elementary step Mo(acac)* + H* → Mo* + Hacac* on the Mo(111) surface, Hacac: acetylacetone (enol), acac: acetylacetonate / harmonic transition-state theory on optB88-vdW//rev-vdW-DF2 (remark: the same calculation in rev-vdW-DF2 missed its lab check on barriers; the saddle is only one stage's, and another may be higher; DFT didn't follow the whole path) / 200 °C forward rate constant per site at unit coverages, log10(k/s⁻¹): -9.2 / 300 °C forward rate constant per site at unit coverages, log10(k/s⁻¹): -5.2 / 400 °C forward rate constant per site at unit coverages, log10(k/s⁻¹): -2.3 / log10 of the reverse rate constant in s⁻¹ at 300 °C, per site at unit coverages: 4.4
IrF6 adsorbed on Al/Ir-terminated IrAl(110) precovered with 2.9 CH3CH(CH2)CH3 per nm², 1.02 nm² cell / RPBE//rev-vdW-DF2 (remark: the same calculation in rev-vdW-DF2 missed its lab check on clean surfaces) / adsorption energy E_ads (negative = bound): -3.15 eV
amorphous oxide of In and Zn in the atomic ratio 1:1, O atom (neighbours Zn at 1.96 Å (which has 3 O), Zn at 1.98 Å (4 O), Zn at 2.17 Å (4 O), In at 2.18 Å (6 O); 2.78 Å from the defect) at interstitial H (charge -1; as H on metal; nearest metals Zn at 1.7 Å, In at 1.9 Å, Zn at 2.9 Å, Zn at 3.3 Å and Zn at 3.4 Å) / DFT (r2SCAN) (remark: such values missed their lab check; a learned potential made the glass; usually not the lowest form at this charge; includes a lasting rearrangement of the glass) / ¹⁷O C_Q: -2.44 MHz / EFG asymmetry parameter η: 0.26
Ti substituting for Si at the Σ5 (310)[001] symmetric tilt grain boundary in fluorite NiSi2, one solute atom per 0.92 nm² / DFT (r2SCAN) (remark: not checked against measurements; may depend strongly on the coverage; the fracture surfaces are metastable; the cut leaves faces that lie above the crystal's plain ones) / Δ(2γ_int) per solute atom in the Rice-Wang model, solute at its most stable site on either fracture surface (negative = embrittling): 0.76 eV / ΔW_sep (solute at its lowest-energy fracture-surface site): 0.13 J/m2 / E_seg^FS (substitutional in bulk NiSi2 → lowest-energy site on either fracture surface, negative = bound): 0.04 eV
zinc-blende SiGe (F-43m), Fe on Si's site, an ordered alloy, charge 0, spin 2, about C3v symmetry, nucleus: Si with 4 Ge at 2.40 to 2.42 Å, 3.88 Å from the atom with the most spin, mean of 3 alike / DD-PBE0 on HSE06 geometries (remark: the isotropic part lacks core polarization) / A_iso(²⁹Si): -3.27 MHz / anisotropic part b of the silicon-29 hyperfine interaction (where A∥ = a + 2b): -0.24 MHz
GaP, tellurium-for-phosphorus substitution neighboring a gallium vacancy, charge +1, spin 3/2, about C3v symmetry, nucleus: P with 3 Ga at 2.35 to 2.37 Å, with the most spin, mean of 3 alike / r²SCAN on HSE06 geometries (remark: the ground state is unsure; the isotropic part lacks core polarization) / isotropic component of the phosphorus-31 hyperfine tensor: 132 MHz / axial hyperfine parameter b of phosphorus-31 (with A∥ = a + 2b): 66.7 MHz
normal Si–Si bond carrying an added F atom close to the Si(001)/Si4O5N2 interface, 0.1 Å into the amorphous Si4O5N2 from interface 2 / DFT (r2SCAN) (remark: one site in one model; a lower state of another sort isn't counted; the defect moves or rebonds away from this site; includes a wider rearrangement of the stack; its depth differs with its charge; not checked against measurements) / binding energy E_b vs. F_i located 5.3 Å into the Si (E_F at the Si CBM, positive = bound): 1.46 eV
Zn2SnO4 (P4122), In on Sn's site / hybrid DFT (HSE06) / r_min(In–O), charge state q = +1: 2.08 angstrom / In off-site displacement, q = +1: 0.28 angstrom / r_min(In–O), charge state q = -1: 2.11 angstrom / In off-site displacement, q = -1: 0.03 angstrom
breaking of the Si-O bond in a cluster model of SiO2, Si(OSiH3)F2-OSiH3, on reaction with H3PO4 in the aqueous phase, no further explicit waters, etchant at 1 mol/L, associative path / ωB97M-V/SMD//B3LYP-D4 (remark: this method missed its lab check; the change with temperature is unreliable) / overall free-energy barrier ΔG‡ (80 °C, largest climb from the reactants or any earlier minimum): 73.8 kJ/mol / log10 of the Eyring rate constant per bond (s⁻¹) at 80 °C and 1 M etchant: 2.0 / overall free-energy barrier ΔG‡ (160 °C, largest climb from the reactants or any earlier minimum): 89.5 kJ/mol / log10 of the Eyring rate constant per bond (s⁻¹) at 160 °C and 1 M etchant: 2.2
Si-Si bond rupture of SiH2-Si under attack by HF (with H3O⁺) in aqueous solution, on an edge of a ten-atom cage of silicon with H caps, as on a (100) face (cluster model), 3 further explicit waters, etchant at 1 mol/L, its parts already together, direct path with no adduct / r²SCAN-D4/SMD//B3LYP-D4 (remark: this method missed its lab check) / Gibbs energy change ΔG for forming the prereaction complex from the separated reactants at 25 °C: 30.1 kJ/mol / free-energy barrier from the separated reactants for Si–F bond formation and Si–Si bond cleavage with 4 hydrogen transfers at 25 °C: 131.5 kJ/mol / ΔG of the product complex vs. separated reactants (25 °C): -13.4 kJ/mol
water-phase oxidation of Si-Si in the silicon model cluster SiH(SiH3)(OH)-SiH3 by peroxyacetic acid with HF, 3 further explicit waters, etchant at 1 mol/L, its parts already together, multistep oxidation / ωB97M-V/C-PCM//B3LYP-D4 (remark: this method missed its lab check) / Gibbs energy change ΔG for forming the prereaction complex from the separated reactants at 25 °C: 19.2 kJ/mol / G(TS1) − G(separated reactants) for Si–O bond formation with H transfer at 25 °C: 64.4 kJ/mol / G(adduct intermediate) − G(separated reactants) at 25 °C: 62.9 kJ/mol / ΔG‡ of TS2 for Si–O formation with Si–Si cleavage, O–O cleavage and H transfer at 25 °C, measured from the separated reactants: 85.9 kJ/mol / ΔG of the product complex vs. separated reactants (25 °C): -515.9 kJ/mol
unmodified ruthenium (0001), ordered monolayer of the sulfonic acid C10H5F17O3S (R-SO3H → RSO3* + ½ H2, R = 1H,1H,2H,2H-perfluorodecyl), 2.65 molecules per nm², 1 per cell / optB88-vdW on rev-vdW-DF2 geometries (remark: not checked against measurements) / reaction energy per molecule relative to the uncoated surface and gas-phase molecules (negative = favorable): -2.90 eV
CuAl2 (I4/mcm), interstitial F next to a vacancy of Al / RPBE (remark: not checked against measurements) / formation energy relative to the most stable F site in the extreme Cu-rich limit, where a native defect has zero formation energy: 0.36 eV / formation energy relative to the most stable F site in the extreme Al-rich limit, where a native defect has zero formation energy: 0.74 eV / E_f − E_f,min for F sites at mid-range chemical potentials: 0.55 eV
fluorite CaF2, interstitial beryllium (Be_i) diffusion, path: the lowest for long-range travel, charge +2 / hybrid DFT (HSE06) (remark: not checked against measurements) / migration energy ΔE_m: 0.91 eV
zircon-type HfSiO4, iron-for-hafnium substitution, charge -2, spin 2, about D2d symmetry, nucleus: Si with 4 O at 1.60 to 1.64 Å, 2.99 Å from the atom with the most spin, mean of 2 alike / PBEsol on HSE06 geometries (remark: the isotropic part lacks core polarization) / A_iso(²⁹Si): 0.50 MHz / anisotropic part b of the silicon-29 hyperfine interaction (where A∥ = a + 2b): -0.54 MHz
clean Ge(100)-p(2×2) with buckled dimers, N atom (bonded to 3 H, and to Ge of the surface) of intact adsorbed NH3, coverage 0.78 per nm² / r²SCAN+rVV10 / N–H bond length: 1.02 angstrom / adsorbate–surface N–Ge bond length: 2.12 angstrom / vertical distance above the highest heavy atom of the adsorbate-free surface: 1.2 angstrom
the reaction Ni(acac)2* → Ni(acac)* + acac* on Ni/Si-terminated NiSi(111) precovered with 2.6 H per nm², 1.54 nm² cell, acac: acetylacetonate / r²SCAN+rVV10//rev-vdW-DF2 (remark: the same calculation in rev-vdW-DF2 missed its lab check on clean surfaces' barriers; the layer rearranges into a higher form than its reference, and a lower one may exist; the path may rise further; only an estimate, as no saddle converged; DFT didn't follow the whole path) / forward activation barrier from the adsorbed reactant: 0.24 eV / E_TS − E(gas-phase reactant): -2.49 eV
amorphous In-Ga-Zn-O (In:Ga:Zn = 3:1:1), Zn atom (neighbours O at 1.97, 2.00 and 2.01 Å; H at 1.67 Å; nearest metal Zn at 3.29 Å; 1.67 Å from the defect) at an O vacancy holding two H (charge 0; as two H on metals; the missing O was bonded to 3 In and 1 Zn; nearest metals In at 2.1 Å, In at 2.1 Å, Zn at 2.3 Å, In at 2.5 Å and Zn at 2.9 Å) / HSE06 on r²SCAN geometries (remark: such values missed their lab check; a learned potential made the glass) / ⁶⁷Zn quadrupolar coupling constant C_Q: -9.8 MHz / EFG asymmetry parameter η: 0.79
HfO2:(Y,V) in the polar Pca2₁ phase, on 9.38% and 9.38% of cation sites respectively, stress-free, one quasi-random Hf26Y3V3O64 cell / r²SCAN+rVV10 / CN_eff(Y): 6.6 / mean interatomic distance from Y to its bonded neighbors: 2.262 angstrom / CN_eff(Hf): 6.3 / mean interatomic distance from Hf to its bonded neighbors: 2.115 angstrom / CN_eff(V): 4.7 / mean interatomic distance from V to its bonded neighbors: 1.834 angstrom
wurtzite AlN (P63mc), Ga on Al's site next to interstitial N, in its lowest form at each charge / DFT (r2SCAN) (remark: not checked against measurements) / lowest principal value of the elastic dipole tensor for q = +2, E_F = E_VBM (positive = expansive): 10.0 eV / middle eigenvalue of the elastic dipole tensor, charge state +2, E_F at the valence band maximum (positive for lattice expansion): 11.6 eV / largest elastic dipole eigenvalue at charge +2, Fermi energy at the valence-band maximum (positive if the lattice expands): 32.5 eV
amorphous In-Ga-Zn-O (In:Ga:Zn = 2:1:2), O atom (neighbours Ga at 1.90 Å (which has 4 O), Zn at 2.07 Å (5 O), In at 2.08 Å (4 O), Zn at 2.08 Å (3 O); 2.57 Å from the defect) at interstitial H (charge -1; as H on metal; nearest metals Zn at 1.6 Å, In at 2.1 Å, In at 2.6 Å, In at 3.0 Å and In at 3.4 Å) / DFT (r2SCAN) (remark: not checked against measurements; a learned potential made the glass; usually not the lowest form at this charge; without the cell's charged background, about 0.2 eV higher per unit of positive charge; with the core hole its sign may differ) / initial-state ΔBE(O 1s) vs. the O mean in the defect-free film: -0.08 eV / initial-state O 1s core-level shift (CLS) from the same atom's binding energy in the pristine structure: -0.55 eV
HfN (Fm-3m), vacancy-mediated magnesium diffusion, on Hf's site, paired with a vacancy of Hf, rich limits set by the pure elements or spontaneous vacancies, ignoring other compounds / optB86b-vdW on r²SCAN geometries (remark: the same calculation in r2SCAN missed its lab check; diffusion in real samples may be far faster) / activation energy for diffusion including vacancy formation in the hafnium-rich limit: 6.08 eV / activation energy for diffusion including vacancy formation in the nitrogen-rich limit: 4.42 eV
am-Ga2O3, O atom (bonded to 3 Ga; 3.43 Å from the defect) at an O vacancy (charge 0; the missing O was bonded to 3 Ga; nearest metals Ga at 1.4 Å, Ga at 1.5 Å, Ga at 2.8 Å, Ga at 3.2 Å and Ga at 3.3 Å) / DFT (r2SCAN) (remark: such values missed their lab check; a learned potential made the glass) / ¹⁷O C_Q: 5.52 MHz / EFG asymmetry parameter η: 0.24
GaAs, zinc-for-gallium substitution neighboring an arsenic vacancy, charge 0, atom: Zn with 3 As at 2.38 Å, part of the defect / DFT (r2SCAN) (remark: the vacancy's electrons may be shared out unevenly) / ground-state Bader charge of Zn: 0.53 e